* Sr₃FeBi₂O₉ (P-3m1, No. 164): PBEsol magnetic moment 0.23 μB per atom